DFT results

We ran DD-RSH-CAM on Ge_Pb in Pb2ZrTiO6 (R3m, no. 160) (substitutional site 3a, coordination number 9 with O ligands, mean bond length at the site 2.77 Å) (remark: this charge state isn't settled) and found that its distance between Ge and its nearest neighbor O in the +2 charge state is 1.78 Å, its Ge off-site displacement, q = +2 is 1.60 Å, its distance between Ge and its nearest neighbor O in the 0 charge state is 1.92 Å and its Ge off-site displacement, q = 0 is 0.52 Å.
When CH3 adsorbed on Ni-terminated δ-Ni2Si(100) (axes b < a < c) is calculated with r2SCAN+rVV10//rev-vdW-DF2 (remark: the same calculation in rev-vdW-DF2 missed its lab check), the chemisorption or physisorption energy (negative if bound) is -2.15 eV and the ΔE_form (ref. CH4(g) and H2(g)) is 0.19 eV.